- an N dangling bond (backed by three Ga) with S in place of the N near the interface of SiO2 on the polar faces of Al0.25Ga0.75N, 1.1 Å into the Al0.25Ga0.75N from interface 2, the N face, (000-1), of Al0.25Ga0.75N against SiO2: TASK (remark: one site in one model; a metastable level in HSE06; the same calculation in HSE06 missed its lab check) E(+1/0) − E<sub>V</sub>, with E<sub>V</sub> of Al<sub>0.25</sub>Ga<sub>0.75</sub>N 0.07 eV
- Ga-on-Si substitution near the Si<sub>3</sub>N<sub>4</sub>/polar Al<sub>0.25</sub>Ga<sub>0.75</sub>N interfaces, 2.8 Å into the amorphous Si3N4 from interface 2, the N face, (000-1), of Al0.25Ga0.75N against Si3N4, at a site bonded to 4 N: HSE (remark: one site in one model; a metastable level; involves a charge at which the stack's own anions bond to each other; not converged with the cell's size; this method missed its lab check) E(+1/0) − E<sub>V</sub>, with E<sub>V</sub> of Al<sub>0.25</sub>Ga<sub>0.75</sub>N 2.19 eV, trap level (+1/0) below E<sub>C</sub> of Al<sub>0.25</sub>Ga<sub>0.75</sub>N 1.53 eV, +1/0 trap level above the valence band edge of amorphous Si<sub>3</sub>N<sub>4</sub> 1.59 eV, E<sub>C</sub> − E<sub>t</sub> (+1/0, a-Si<sub>3</sub>N<sub>4</sub>) 2.85 eV
- H interstitial near the Al<sub>2</sub>O<sub>3</sub>/Al<sub>0.25</sub>Ga<sub>0.75</sub>N(0001) interface, in a-Al<sub>2</sub>O<sub>3</sub>, 2.1 Å from interface 2 with the N face (000-1) of Al<sub>0.25</sub>Ga<sub>0.75</sub>N, relaxed with 1 O bond(s) at charge +1 and 2 Al bond(s) at charge -1: TASK (remark: one site in one model; its depth differs with its charge; the same calculation in HSE06 missed its lab check) E(+1/-1) − E<sub>V</sub>, with E<sub>V</sub> of Al<sub>0.25</sub>Ga<sub>0.75</sub>N 2.26 eV